Calculated properties

AuAl5Si4 (Cmcm, No. 63) / DFT-r2SCAN / V/N: 18.7 A^3/atom
NiAlBO4 (Pnma) / r²SCAN+U / V/N: 8.6 A^3/atom
LiFe2O3 (Pnna, No. 52) / r²SCAN+U / maximum altermagnetic spin splitting: 1.29 eV / mean altermagnetic band splitting: 0.385 eV / energy of the lowest non-altermagnetic order relative to the lowest altermagnetic order: 14.7 meV per magnetic atom
SnSF2 (P-1, No. 2) / r²SCAN+rVV10 / net magnetic moment μ: 0.00 Bohr magnetons per atom